Simulation summary

In2TeS in Pmn21, (100) surface, 6.3 Å film; GGA-PBEsol; ionisation energy: 4.98 eV
In4BrCl3, sheet; GGA-PBE (remark: doubtful: the cell and its end members may not have kept one structure); E_mix (reference: InCl and InBr sheets of the same type): 5.096 meV atom⁻¹
InGaN2 in Pmc21, (010) surface, 5.8 Å film; PBE+D3; ionisation energy: 5.20 eV
monoclinic In2Al2AsP2Sb in #6; GW (G0W0@PBE); calculated VBM–CBM gap: 1.02 eV
GeCrTe3, Sb substituting for Ge in a sheet, 1 in 6; LAK (remark: doubtful); electron affinity (EA): 4.77 eV
trigonal Ga4TeSSe2 in #156, sulfur-site iodine (I_S), 1 in every 4 substituted; PBE+D3(BJ) (remark: doubtful); substitution energy: 1.17 eV
trigonal Sn3Se2Te in #164, tellurium-site antimony (Sb_Te), 1 in every 4 substituted; GGA-PBEsol; substitution energy: 0.74 eV
VTaO4 in I-4m2; r²SCAN+rVV10; magnetic moment per atom: 0.33 μB per atom
chalcopyrite lithium gallium ditelluride; HSE; calculated VBM–CBM gap: 2.52 eV [measured: band gap 2.31 eV (chalcopyrite)]
hexagonal CaGaGe in #194, germanium-site aluminum (Al_Ge), 1 in every 12 substituted; GGA-PBEsol; a: 4.229 Å; c-axis length: 16.90 Å; average nearest-neighbor distance at the 3-coordinate dopant site: 2.511 Å; relative change in mean atomic volume: 0.591 %
hexagonal ThPd2H2 in #191; GGA-PBEsol; ΔH_f: -0.57 eV/atom
trigonal Cd2AsI in #156, 2D sheet, 2L; PBE+D3(BJ)+SOC (remark: doubtful); ionisation energy: 3.96 eV
tetragonal MoW3Pt6Au6 in #107; GGA-PBEsol; near-Fermi-level density of states (DOS, window half-width ≈ 0.4 eV): 1.456 states/eV per atom
Ge3Si in P3m1, neutral Ge interstitial, 32-atom cell, Ge-rich; GGA-PBEsol (remark: doubtful: the cell, or its vacuum, may be too small for this result); formation energy: 2.51 eV
Heusler TiFe2Sn; GGA-PBE (remark: doubtful: the gap is so narrow that the bands may be crossed or inverted); calculated E_g^dir: 0.100 eV
rhombohedral PdAu in #166, (11-20) facet, slab thickness = 8.5 Å; GGA-PBEsol; average nearest-neighbor distance ⟨d_NN⟩: 2.738 Å; z_max − z_min of the slab's atomic positions: 6.980 Å; min. internuclear distance: 2.699 Å